{"formula": "tetragonal Cu2BeSnSe4", "sg": "I-4, tetragonal", "xc": "r²SCAN+rVV10", "bulk modulus [GPa]": 71}
{"formula": "hexagonal Nd5Bi3", "sg": "P6_3/mcm, hexagonal", "xc": "r2SCAN meta-GGA", "shear modulus [GPa]": 30, "Young's modulus [GPa]": 77}
{"formula": "monoclinic Pd5Au5In2", "sg": "C2/m, monoclinic", "xc": "r2SCAN meta-GGA", "bulk modulus [GPa]": 156}
{"formula": "tetragonal MgZn3Te4", "sg": "I-42m, tetragonal", "case": "neutral Va_Te defect", "xc": "r²SCAN+rVV10", "change of the net moment by a vacancy [μB]": 0.00}
{"formula": "trigonal UZr2N3", "sg": "P-3m1, trigonal", "case": "temperature: 300", "xc": "r2SCAN meta-GGA", "remark": "without scattering by electrons or spins; metallic, and in good metals electrons carry most of the heat; the lattice part leaves out scattering by electrons, so may be too high", "lattice thermal conductivity in its best direction at 300 K by the Boltzmann equation in r2SCAN [W/(m K)]": 40.72, "mean lattice thermal conductivity with one isotope of each element at 300 K by the Boltzmann equation in r2SCAN [W/(m K)]": 38.48, "lattice thermal conductivity along a at 300 K by the Boltzmann equation in r2SCAN [W/(m K)]": 40.72, "lattice thermal conductivity along b at 300 K by the Boltzmann equation in r2SCAN [W/(m K)]": 40.72, "lattice thermal conductivity along c at 300 K by the Boltzmann equation in r2SCAN [W/(m K)]": 13.31}
{"formula": "Ti18Pt42O", "sg": "C2/m", "case": "no spin", "xc": "r2SCAN meta-GGA", "density [g/cm³]": 16.28, "cohesive energy [eV/atom]": 6.18, "states at Fermi level [per eV per atom]": 0.422}
{"formula": "chalcopyrite-type LiPN2", "xc": "r2SCAN meta-GGA", "formation energy [eV per atom]": -0.96}
{"formula": "orthorhombic GaIr3O8", "sg": "Immm, orthorhombic", "xc": "r2SCAN meta-GGA", "bulk modulus [GPa]": 271}
{"formula": "Co2CrIn Heusler alloy", "xc": "r2SCAN meta-GGA", "magnetic moment [μB per atom]": 0.00, "observed": "saturation moment per atom 0.275 μB (Heusler)"}
{"formula": "SrCaYBiO6", "sg": "P21", "xc": "r2SCAN meta-GGA", "theoretical band gap [eV]": 2.79}
{"formula": "rhombohedral Gd2Al3", "sg": "R-3m, rhombohedral", "xc": "r2SCAN meta-GGA", "magnetic moment [μB per atom]": 0.00}
{"formula": "CaAl2Si2-type BaCd2As2(10-11) surface", "sg": "P-3m1, trigonal", "xc": "r²SCAN+rVV10", "ionization energy [eV]": 3.84}
{"formula": "tetragonal Cu2GaAlS4(1 0 2) surface", "sg": "I-4, tetragonal", "xc": "r2SCAN meta-GGA", "surface energy [J/m²]": 0.67}
{"formula": "TaBe", "sg": "Cmcm", "case": "(130) surface", "xc": "r2SCAN meta-GGA", "surface energy [J/m²]": 3.02}
{"formula": "rhombohedral La6UO12", "sg": "R-3, rhombohedral", "xc": "HSE06 hybrid DFT", "remark": "or more", "electron mass in HSE06, in the lightest direction [mₑ]": 50, "electron mass in HSE06, in the heaviest direction [mₑ]": 50}
{"formula": "tetragonal AgCu2GeTe4", "sg": "I-42m, tetragonal", "xc": "r²SCAN+rVV10", "bulk modulus [GPa]": 57}